With DFT-r2SCAN, we obtain for β-Nb2C (P-31m) (at 6 GPa) a lattice parameter a of 5.389 angstrom, a unit cell dimension c of 4.909 angstrom, a density of 7.984 g/cm³, a ⟨d_NN⟩ of 2.172 angstrom, a minimum first-shell coordination distance d_min of Nb of 2.170 angstrom and a distance from Nb to its farthest first-shell neighbor of 2.191 angstrom. Measurements on Nb2C (Fe2N type, P63/mmc) at ambient pressure find a density of 7800 kg/m³. Measurements on Nb2C (hexagonal, P-31m) at ambient pressure find a = 5.417, c = 4.972 Å.
Calculations on HfTiS3Se (Pm) (+1.5% biaxial strain in the (100) plane) with HSE06+D3 yield a lattice parameter a of 5.987 angstrom, a b of 3.591 angstrom, a unit cell dimension c of 6.216 angstrom, a density of 4.989 g/cm³, a ⟨d_NN⟩ of 2.477 angstrom and a minimum first-shell coordination distance d_min of S of 2.449 angstrom.
With DFT-PBEsol, we obtain for UPt2In (I4/mmm) (+2% biaxial strain in the (001) plane) a lattice parameter a of 4.855 angstrom, a unit cell dimension c of 6.592 angstrom, a density of 15.88 g/cm³, a ⟨d_NN⟩ of 2.934 angstrom, a minimum first-shell coordination distance d_min of U of 2.934 angstrom and a distance from U to its farthest first-shell neighbor of 2.934 angstrom.
With DFT-r2SCAN, we obtain for RhGa2Al6 (P-62m) a lattice parameter a of 6.910 angstrom, a unit cell dimension c of 3.531 angstrom, a density of 4.597 g/cm³ and a ⟨d_NN⟩ of 2.555 angstrom.
With DFT-r2SCAN, we obtain for Mg2AlSi2 (Immm) (+1.6% uniaxial strain along [010]) a lattice parameter a of 3.946 angstrom, a b of 5.634 angstrom, a unit cell dimension c of 8.147 angstrom, a density of 2.416 g/cm³, a ⟨d_NN⟩ of 2.592 angstrom and a minimum first-shell coordination distance d_min of Al of 2.567 angstrom.
With DFT-PBEsol, we obtain for Co2Pt2Cu3 (C2/m) (biaxial ε_∥ = -0.75%, (001) plane) a lattice parameter a of 10.84 angstrom, a b of 2.634 angstrom, a unit cell dimension c of 6.413 angstrom, a density of 13.50 g/cm³, a ⟨d_NN⟩ of 2.508 angstrom and a minimum first-shell coordination distance d_min of Cu of 2.506 angstrom.
Calculations on VAu (P4/mmm) (+1.5% uniaxial deformation along [001]) with DFT-r2SCAN (remark: doubtful) yield a lattice parameter a of 2.705 angstrom, a unit cell dimension c of 4.162 angstrom, a ⟨d_NN⟩ of 2.705 angstrom and a minimum first-shell coordination distance d_min of Au of 2.705 angstrom.
Calculations on Cr4CP3 (C2) with DFT-r2SCAN yield a lattice parameter a of 8.196 angstrom, a b of 7.842 angstrom, a unit cell dimension c of 5.881 angstrom, a density of 5.899 g/cm³, a ⟨d_NN⟩ of 2.099 angstrom and a β (conventional cell) of 111.2 deg.
Calculations on ReMoPAs3 (Cm) with DFT-PBEsol yield a lattice parameter a of 8.832 angstrom, a b of 3.265 angstrom, a unit cell dimension c of 7.589 angstrom, a density of 9.401 g/cm³, a ⟨d_NN⟩ of 2.454 angstrom and a β (conventional cell) of 119.7 deg.
Calculations on ErAgTe2 (P-42_1m) with DFT-PBEsol (remark: doubtful: the cells may be in different spin or electronic states, so their differences needn't come from the stated change) yield a lattice parameter a of 6.910 angstrom and a unit cell dimension c of 4.737 angstrom.
With DFT-r2SCAN, we obtain for NaFe2BiO6 (R3) (non-spin-polarized) a lattice parameter a of 5.253 angstrom, a unit cell dimension c of 12.75 angstrom, a density of 7.185 g/cm³ and a ⟨d_NN⟩ of 1.940 angstrom.
With DFT-PBEsol, we obtain for Pt3SSe3Te2 (Cm) (biaxial ε_∥ = +1%, (001) plane) a lattice parameter a of 20.04 angstrom, a b of 3.864 angstrom, a unit cell dimension c of 4.915 angstrom, a density of 9.682 g/cm³, a ⟨d_NN⟩ of 2.524 angstrom and a minimum first-shell coordination distance d_min of S of 2.390 angstrom.